First-principles data

two adjacent S vacancies on the same face of suspended single-layer 1T-PtS2 / r²SCAN+rVV10 with spin–orbit coupling (remark: such values missed their lab check) / E(1+/0) - E_VBM: 0.27 eV / E_CBM - E(1+/0): 1.75 eV / absolute (+1/0) transition level (vacuum level = 0): -6.33 eV / E(0/1−) - E_VBM: 1.78 eV / E_CBM - E(0/1−): 0.23 eV / absolute (0/-1) transition level (vacuum level = 0): -4.82 eV